Computed values

| Compound | Symmetry | Case | Theory | Result |
|---|---|---|---|---|
| tetragonal V2S | P4/nmm | S_{V}^× (14-fold site), 24-atom cell | HISS | density of states within about 0.4 eV of the Fermi level 0.456 states/eV per atom |
| L12 NbIr3 | - | - | HLE17 | density of states within about 0.4 eV of the Fermi level 0.531 states/eV per atom |
| Zr3Co8Ni | Cm | neutral Co vacancy (site 2 of 4), 36-atom cell | r2SCAN | density of states within about 0.4 eV of the Fermi level 0.991 states/eV per atom; spin polarisation near the Fermi level -47.60 %; net spin moment of the cell 28.89 μB; largest spin moment on one atom 1.754 μB |
| monoclinic Ta2Nb4Si5 | C2/c | - | r2SCAN+SOC | density of states within about 0.4 eV of the Fermi level 0.468 states/eV per atom |
| Ca3PdGa3Ge2 | P31m | - | r2SCAN+SOC | density of states within about 0.4 eV of the Fermi level 0.330 states/eV per atom |
| cubic NbRu2Fe | Fm-3m | - | r2SCAN | density of states within about 0.4 eV of the Fermi level 0.432 states/eV per atom; spin polarisation near the Fermi level -31.30 %; largest spin moment on one atom 3.419 μB |
| hexagonal CeNi2Al3 | P6/mmm | - | WC | density of states within about 0.4 eV of the Fermi level 1.456 states/eV per atom |
| CsCl-type IrAl | - | Pd_{Ir}, 1 in 16 | r2SCAN+SOC | density of states within about 0.4 eV of the Fermi level 0.314 states/eV per atom |
| HfAuAg | I4mm | neutral Hf vacancy, 27-atom cell | r2SCAN | density of states within about 0.4 eV of the Fermi level 0.366 states/eV per atom |
| tetragonal SrRhGa3 | I4mm | - | HISS | density of states within about 0.4 eV of the Fermi level 0.397 states/eV per atom |
| tetragonal HfPd9Zn2 | P4/mmm | - | PBEsol | density of states within about 0.4 eV of the Fermi level 0.799 states/eV per atom |
| rhombohedral Sc4Rh2PdZn | R-3m | Ta_{Sc} (next to 1 Pd, 4 Rh and 3 Zn), 1 in 16 | HISS | density of states within about 0.4 eV of the Fermi level 0.431 states/eV per atom |